DFT-r2SCAN run on (116) Ga2SnBi2 surface (space group I4/mmm) (remark: on (116), next to Ga) finished: H2O dissociation barrier relative to the adsorbed molecule at the r2SCAN level = 0.82 eV, dissociative adsorption barrier of gas-phase H2O (r2SCAN) = 0.67 eV, r2SCAN dissociative adsorption energy of H2O (adjacent fragments) = 0.02 eV, r2SCAN saddle-point energy for H2O dissociation = 0.67 eV
DFT-r2SCAN run on Cu8Cd3AlSn3MoSe12S4 (space group Pm) finished: maximum on-site magnetic moment = 1.75 Bohr magnetons, magnetisation μ0M = 0.05 T
r²SCAN+rVV10 run on (100) AlTaMoO6 surface (space group Cmmm) finished: surface energy σ = 1.30 J/m^2
r²SCAN+rVV10 run on Cs3SbO4 (space group Pnma) finished: compression modulus = 31 GPa